* free-standing (101) slab of tetragonal (P42/nmc) Hf₀.₅Zr₀.₅O₂ with 6 cation layers, indexed on a 3.6 × 3.6 × 5.2 Å cell, Hf and Zr in alternate planes, 1×2 cell, bare, doped with 2 Y for Hf and 1 O vacancy per 90 Å² cell, dopants in the second cation layer at the face with the lower vacuum level before doping: r2SCAN+rVV10 (remark: not checked against measurements) solution energy relative to bixbyite Y₂O₃ and monoclinic HfO₂ -0.685 eV per Y, change in vacuum level difference upon doping (initially higher-E_vac face minus initially lower-E_vac face) 0.31 eV
* unsupported 6-cation-layer slab model of the rutile (P42/mnm) TiO₂ (110) surface, p(2×1), clean surfaces, 1 Y on Ti sites plus 1 H interstitial per 38 Å², dopants in the central layers: one-shot HSE06 on r2SCAN+rVV10 orbitals and geometries (remark: not checked against measurements) solution energy (taking up bixbyite Y2O3 and H2O and giving off rutile TiO2) 0.834 eV per Y